HSE06 predicts that chalcopyrite AgGaS2 [I-42d] (-4.5% biaxial strain in the (001) plane) has a calculated direct gap Eg,dir of 2.257 eV. Measurements on unstrained AgGaS2 (chalcopyrite, I-42d) find a band gap of 2.68 eV.
HSE06 gives Rb2TlPO4 [Imm2] a calculated direct gap Eg,dir of 5.174 eV.
r²SCAN0+SOC gives InGaAl4N3P3 [Cm] (uniaxial strain ∥ [100]: +1.5%) a calculated direct gap Eg,dir of 2.013 eV, a strain energy Es of 1.987 meV atom⁻¹ and a uniaxial stress (tension positive) of 2.737 GPa.
PBEsol gives PbSiO4 [I-4] a calculated direct gap Eg,dir of 2.304 eV.